Simulation summary

crystal	space group	functional	bulk elastic modulus [GPa]
InAl₃Sb₄	I4/mmm	PBEsol	65
Al₃As₂Sb	Imm2	PBEsol	65
TiAlSe	P4/nmm	PBEsol	106
Ir₇Al	Fm3̄m	PET-MAD-S 1.6 (machine-learned potential)	259